First-principles data

Crystal, Case, Method, Remark, Quadrupole coupling C_Q of ¹⁷O [MHz], Field-gradient asymmetry η
a-InGaZnO4 cooled at a rate of 270 × 10¹² K/s, "O atom (bonded to 3 In and 1 Zn; 2.94 Å from the defect) at an O vacancy holding one H (charge -1; as H on metal; the missing O was bonded to 2 In and 2 Zn; nearest metals Zn at 1.9 Å, In at 2.0 Å, In at 2.5 Å, Zn at 2.8 Å and In at 3.5 Å)", DFT-r2SCAN, "such values missed their lab check; a learned potential made the glass; metals trap two of the electrons, and in HSE06 such forms are almost never as stable as charge +1; includes a lasting rearrangement of the glass", -1.21, 0.67